First-principles data

LiSmEu2O4 (Pnma) | DFT-r2SCAN | centroid of the Li-projected phonon DOS: 492 cm^-1 | centroid of the Sm-projected phonon DOS: 143 cm^-1 | centroid of the Eu-projected phonon DOS: 103 cm^-1 | centroid of the O-projected phonon DOS: 330 cm^-1
Sr$_6$TeSe$_5$ (No. 12) | r2SCAN+rVV10 | centroid of the Sr-projected phonon DOS: 115 cm^-1 | centroid of the Te-projected phonon DOS: 101 cm^-1 | centroid of the Se-projected phonon DOS: 120 cm^-1